Computed values

Within MS2, tetragonal zirconium arsenide Zr<sub>2</sub>As [I4/mmm] is found to have an electronic density of states near the Fermi level (within about 0.2 eV) of 0.610 states/eV per atom.
Within DFT (LDA), tetragonal YCo<sub>2</sub>BGe [I4mm] is found to have an electronic density of states near the Fermi level (within about 0.2 eV) of 0.459 states/eV per atom.
rhombohedral scandium gallium phosphide Sc<sub>2</sub>GaP [R-3m] was studied in DFT (LDA), where its electronic density of states near the Fermi level (within about 0.2 eV) equals 0.463 states/eV per atom and its average v<sub>F</sub> equals 4.936 10⁵ m/s.
Within BLYP, cubic ordered Mg<sub>0.5</sub>Cd<sub>0.5</sub>Sc [Fm-3m] is found to have an electronic density of states near the Fermi level (within about 0.2 eV) of 1.201 states/eV per atom and an average v<sub>F</sub> of 2.185 10⁵ m/s.